formula	symmetry	case	method	remark	energy relative to the unstrained structure [meV/atom]
SnSi2Ge3	I-4m2	+3.6% shear deformation between [100] and [001]	HSE06	doubtful: it includes the strain energy of another functional's geometry	5.799